Simulation summary

- CBr3F (tribromofluoromethane) [Pnma, No. 62]: rVV10 mean electron mass 1.01 electron masses
- thiourea (CH4N2S) phase VI, at 1.5 gigapascals: HSE06+D3 (remark: doubtful: the result may have an error that comes from the set-up or the analysis) mean electron mass 1.67 electron masses